DFT results

## LiCa2Si2 in C2/m, compare: mixture
RPBE against the same mixture relaxed again results
energy above the competing-phase mixture (RPBE): 31 meV atom⁻¹

## Rh6SrAs4 in P-6m2, compare: mixture
RPBE against the same mixture relaxed again results
energy above the competing-phase mixture (RPBE): 8 meV atom⁻¹

## Al3Cr in I4/mmm, compare: mixture
RPBE against the same mixture relaxed again results
energy above the competing-phase mixture (RPBE): -57 meV atom⁻¹